When an O atom (bonded to 1 In, 1 Ga and 2 Zn at 1.97 to 2.16 Å) in a-InGaZnO4 (pristine, quenched model 2) is calculated with r²SCAN (remark: such values missed their lab check; a learned potential made the glass), the C_Q(¹⁷O) is 2.57 MHz and the quadrupole asymmetry parameter η is 0.24.